formula	symmetry	system	theory	result	experimental value
K2SbOF5	Cm	(010) surface	r²SCAN+rVV10	surface energy γ 0.44 J m-2	-
orthorhombic PdMg4LiF12	P2_12_12, no. 18	-	DFT (PBEsol)	bulk modulus 78 GPa	-
trigonal Cu2SrSiS4	P3_121, no. 152	-	DFT (r2SCAN)	mass density 3.86 g cm⁻³; signed distance to the hull of all other phases (positive above) -13 meV atom⁻¹; atomization energy per atom 4.34 eV per atom	Cu2SrSiS4 (trigonal): density = 3.825 g/cm³ (from X-ray cell)
tetragonal Hf4Ba6O13	P4/mmm, no. 123	-	DFT (r2SCAN)	bulk modulus 107 GPa	-
tetragonal LaOBr	P4/nmm, no. 129	-	DFT (r2SCAN)	mass density 5.94 g cm⁻³; signed distance to the hull of all other phases (positive above) -161 meV atom⁻¹; atomization energy per atom 6.00 eV per atom	density = 6.11 g/cm³ (PbFCl type, X-ray density from lattice constants, X-ray diffraction)
ZnPSe2S	C2/m	(001) surface	DFT (r2SCAN)	surface energy γ 0.03 J m-2	-
tetragonal HfBa2Se2S2	I4/mmm, no. 139	-	rev-vdW-DF2	magnetic moment per atom 0.00 μB per atom	-
triclinic InZn12Cs7Se16	P1, no. 1	-	r²SCAN+rVV10	ΔE_f -1.00 eV per atom	-
hexagonal Y3Ca2Ge3(11-22) surface	P6_3/mcm, no. 193	-	DFT (r2SCAN)	E_vac − E_F 2.80 eV	-
GeSe2	Fdd2	-	r²SCAN+rVV10	mass density 4.38 g cm⁻³; signed distance to the hull of all other phases (positive above) 11 meV atom⁻¹; atomization energy per atom 3.44 eV per atom	GeSe2 (amorphous): density = 4.22 g/cm³; GeSe2 (phase not stated): cohesive energy = 3.14 eV per atom (heats of formation)
KAgIn2S4	Pma2	-	r²SCAN+rVV10	ΔE_f -0.68 eV per atom	-
tetragonal Bi10Pt26Sc5	I4, no. 79	-	DFT (r2SCAN)	atomic volume 20.8 Å3/atom	-
La8Sc8SbAsSe12S8Br2	P1	-	DFT (r2SCAN)	computed bandgap 1.27 eV	-
orthorhombic Ag3SbS4(010) surface	Pmn2_1, no. 31	-	DFT (r2SCAN)	surface energy γ 0.17 J m-2	-
trigonal YSr2S3	P-3m1, no. 164	-	r²SCAN+rVV10	mass density 4.05 g cm⁻³; signed distance to the hull of all other phases (positive above) 28 meV atom⁻¹; atomization energy per atom 5.31 eV per atom; density of states at the Fermi energy 0.23 per eV per atom	-
rhombohedral V10Si3O16	R-3m, no. 166	v_Si^{0}, Si-rich chemical potentials	DFT (r2SCAN)	defect formation enthalpy ΔH_f 0.94 eV	-